DFT results

| crystal | symmetry | system | method | remark | result |
|---|---|---|---|---|---|
| Hf₅Ge₀.₇₅Sn₂.₂₅ | P6₃/mcm | random substitutional alloy | DFT-r2SCAN | - | mean first-shell distance R for Hf–Ge pairs 2.88 angstrom; mean first-shell distance R for Hf–Sn pairs 2.97 angstrom; mean nearest-neighbour Ge–Ge distance 3.39 angstrom; mean first-shell distance R for Ge–Sn pairs 3.39 angstrom; mean nearest-neighbour Sn–Sn distance 3.34 angstrom |
| Y₀.₂₀₈Sc₁.₇₉₂O₃ | Ia-3 | random substitutional alloy | DFT-r2SCAN | - | mean first-shell distance R for Y–O pairs 2.23 angstrom; mean first-shell distance R for Sc–O pairs 2.13 angstrom |
| Zr₀.₂₃₈Ti₀.₇₆₂Te₂ | P-3m1 | random substitutional alloy | r2SCAN+rVV10 | - | mean first-shell distance R for Zr–Te pairs 2.87 angstrom; mean first-shell distance R for Ti–Te pairs 2.78 angstrom |
| CaMo₀.₇₅Fe₀.₂₅O₃ | Pnma | random substitutional alloy | r2SCAN+U | One of its two starts of the spins gave no result, and may have been far lower, so its energies are only upper limits | mean first-shell distance R for Mo–O pairs 2.01 angstrom; mean first-shell distance R for Fe–O pairs 2.04 angstrom |